{"formula": "amorphous indium gallium zinc oxide with an atomic ratio of In:Ga:Zn = 1:3:6", "case": "O atom (bonded to 1 Ga and 2 Zn at 1.83 to 1.96 Å), defect-free, melt-quenched sample 5", "xc": "r²SCAN", "remark": "such values missed their lab check; a learned potential made the glass", "quadrupole coupling C_Q of ¹⁷O [MHz]": -4.07, "field-gradient asymmetry η": 0.82}
{"formula": "amorphous InZnO_x (In/Zn = 2/1)", "case": "In atom (with a share of the trapped electrons; neighbours O at 2.10, 2.12 and 2.21 Å; nearest metal In at 2.85 Å; 2.49 Å from the defect) at interstitial H (charge -1; as a hydroxyl; nearest metals Zn at 2.4 Å, In at 2.5 Å, Zn at 2.6 Å, In at 2.8 Å and In at 3.1 Å)", "xc": "r²SCAN", "remark": "such values missed their lab check, which had only other elements; a learned potential made the glass; metals trap two of the electrons, and in HSE06 such forms are almost never as stable as charge +1; includes a lasting rearrangement of the glass", "quadrupole coupling C_Q of ¹¹⁵In [MHz]": -302, "field-gradient asymmetry η": 0.15}
{"formula": "baddeleyite-type HfO2", "case": "N–Nb complex (N_i–Nb_Hf), charge +1, spin 1/2, about C1 symmetry, nucleus: O with 4 Hf at 2.13 to 2.29 Å, 2.79 Å from the atom with the most spin", "xc": "PBEsol on HSE06 geometries", "remark": "this charge is never the stable one", "isotropic ¹⁷O hyperfine coupling a [MHz]": -5.38, "axial ¹⁷O hyperfine coupling b (A∥ = a + 2b) [MHz]": -2.41, "quadrupole coupling eQVzz/h of ¹⁷O [MHz]": -0.77, "net spin on the atom (in its Voronoi cell) [electrons]": 0.015}
{"formula": "hexagonal Re", "sg": "P63/mmc, no. 194", "case": "vacancy-mediated migration of Ir, occupying the Re lattice site, associated with a missing Re atom", "xc": "r²SCAN", "remark": "not checked against measurements", "migration barrier (in all three dimensions) [eV]": 2.45, "top of the highest hop in which the guest moves (above the lowest guest-vacancy pair) [eV]": 2.45, "solute-vacancy binding energy (positive if they attract) [eV]": 0.04}
{"formula": "hydroxylated monoclinic ZrO2(-111), with 4.5 bridging OH per nm²", "case": "Si atom (bonded to 2 H and 2 N, and to O of the surface) of intact adsorbed SiH2(NHtBu)2, coverage 0.75 per nm²", "xc": "r2SCAN ΔSCF on r2SCAN+rVV10 geometries", "remark": "its lab check passed, but had no case like this; a bond of the surface opens", "core-level Si 2p3/2 binding energy (from the vacuum level of the adsorbate-free surface, calibrated to one measured line) [eV]": 105.89}
{"formula": "oxidation of the Ge–Si bond in the SiGe cluster model Ge(SiH3)(OH)F-SiH3 by HO2⁻ in water", "case": "alternative path (not the lowest found) via multi-step oxidation, 3 extra explicit waters, 1 M etchant", "xc": "ωB97M-V/SMD//B3LYP-D4", "remark": "this method missed its lab check; rough, as a constrained structure stands in for a saddle; ωB97M-V's barriers for Ge and SiGe are far above those from measured etch rates", "Gibbs energy barrier at 25 °C (largest rise from the reactants or any minimum reached first) [kJ/mol]": 54.2}
{"formula": "O interstitial defect near the Al2O3–GaN(0001) interface", "case": "at 5.1 Å from interface 2 into amorphous Al2O3 (GaN (000-1), N face, against Al2O3), q = 0: bonded to 2 Al + 1 O, q = -2: bonded to 3 Al", "xc": "HSE06", "remark": "one site in one model", "net spin moment (charge state 0) [μB]": 0.00, "length of the O atom's shortest bond, to O (charge state 0) [Å]": 1.459, "intrinsic atomic orbital (IAO) charge of the O atom (charge state 0) [e]": -0.43}
{"formula": "vacancy-compensated Tm-doped Pca2₁ HfO2, Tm on 6.25% of cation sites and vacancies on 1.56% of O sites", "case": "σ = 0, one Hf30Tm2O63 SQS supercell, coherent polarization reversal with polar/spacer layer exchange", "xc": "GGA-PBEsol", "remark": "the same calculation in r2SCAN+rVV10 missed its lab check; another path to the same state is lower; real films switch at far lower fields", "intrinsic coercive field from the path's steepest slope (forward) [MV/cm]": 16.8, "intrinsic coercive field from the path's steepest slope (backward) [MV/cm]": 14.5}
{"formula": "CH3CNCH adsorbed on Co/Si-terminated CoSi2(110)", "xc": "optB88-vdW//rev-vdW-DF2", "remark": "the same calculation in rev-vdW-DF2 missed its lab check", "formation energy (against CH4(g), NH3(g) and H2(g)) [eV]": 3.18}
{"formula": "SnO2:Br (P42/mnm, 1.04% of O sites, [Br] = 5.7×10²⁰ cm⁻³)", "case": "neutral dopant superlattice, r2SCAN cell parameters of the undoped host, mm2 (C_2v) symmetry at the dopant, SOC excluded", "xc": "TASK on r2SCAN geometries", "remark": "the same calculation in HSE06 missed its lab check; another form is close in energy, and other methods may prefer it", "Fermi level above the valence band edge [eV]": 3.438, "rise of the absorption edge [eV]": 0.913, "optical effective mass of the electrons [m_e]": 0.361, "unscreened plasma energy [eV]": 1.48}
{"formula": "atomic Cl adsorbed on Al-terminated θ-CuAl2(001) precovered with 5.5 Cu per nm²", "case": "1.46 nm² cell", "xc": "RPBE//rev-vdW-DF2", "remark": "the same calculation in rev-vdW-DF2 missed its lab check on clean surfaces; the layer has a lower arrangement that the search missed", "adsorption energy (negative if bound) [eV]": -3.63, "change in adsorption energy from the clean surface (positive if weaker) [eV]": -0.05}
{"formula": "wurtzite AlN", "sg": "P63mc, no. 186", "case": "Hf–Ca complex (Hf_Al–Ca_Al), charge +1, spin 1/2, about C1 symmetry, nucleus: Al with 4 N at 1.85 to 1.94 Å, 1.94 Å from the atom with the most spin", "xc": "DD-PBE0 on HSE06 geometries", "remark": "the isotropic part lacks core polarization", "isotropic ²⁷Al hyperfine coupling a [MHz]": -20.4, "axial ²⁷Al hyperfine coupling b (A∥ = a + 2b) [MHz]": 0.88}
{"formula": "interstitial hydrogen near the interface between amorphous La2O3 and the underlying amorphous SiO2", "case": "3.5 Å from interface 2 in a-SiO2, bonded to 1 O for q = +1 and to 1 Si for q = -1", "xc": "HSE06", "remark": "one site in one model; one charge is only metastable; not converged with the cell's size; its depth differs with its charge; this method missed its lab check; includes rebonding", "mass-weighted displacement ΔQ between the charge states (+1/0) [amu^½ Å]": 17.2}
{"formula": "α-cristobalite SiO2(101) surface with 4.9 single silanol groups per nm²", "case": "band of the Ru-O stretch of O bonded to C and Ru (mixed with the skeletal bend at Ru bonded to four O; one mode per cell) at the reacting site after the step O-Ru(C5H5)* + HCOOH → O-Ru(O2CH)* + CpH (earlier: RuCp2 binds at O-H and loses Cp as CpH), cell covering 1.6 square nanometres", "xc": "rev-vdW-DF2", "remark": "such values missed their lab check in r2SCAN+rVV10; the product may have lower forms; less sure, as it couples to atoms that were held", "harmonic wavenumber [cm-1]": 397}
{"formula": "Ge", "sg": "Fd-3m", "case": "ordered alloy with Si on 1 of 16 Ge sites, neutral Ge15Si cell of symmetry F-43m, in shear on (111) along [11-2], other stresses relaxed", "xc": "GGA-PBEsol", "remark": "not checked against measurements; earlier instabilities weren't tested", "ideal shear strength (first peak of the true stress) [GPa]": 4.84, "engineering shear strain at the peak stress [%]": 24.5, "change in the ideal shear strength from the pure host's [%]": 2.3}
{"formula": "a 5-atom Nb cluster on bare β-Mo2N(001)", "case": "lowest form found, unreacted with the surface", "xc": "r2SCAN+rVV10", "remark": "this method missed its lab check; the slab's magnetism may be an artefact", "binding energy per atom against isolated adatoms (positive if bound) [eV]": 0.84, "energy to detach one atom as an isolated adatom [eV]": 0.88, "energy per atom relative to the bulk metal [eV]": 0.83, "binding energy per atom against free atoms (positive if bound) [eV]": 5.93}